| Compound | Symmetry | System | Functional | Result |
|---|---|---|---|---|
| Zn2SSe | Cm | -1% uniaxial strain along [100] | MS2 | direction-averaged hole mass m$_h$ (harmonic mean) 0.384 mₑ |
| bromoform (CHBr$_3$) | P6$_3$ | at 3 GPa | DD-RSH-CAM | computed minimum direct energy gap 6.184 eV |